Crystal  Space group  Theory  Remark  Formation energy [eV per atom]
scandium titanium vanadium oxide (Sc₂TiVO₆)  #146  r²SCAN  not the ground state  -3.40
manganese chromium iron silicide (Mn₃Cr₅Fe₃Si₅)  #160  OFR2  doubtful: it includes the strain energy of another functional's geometry  -0.14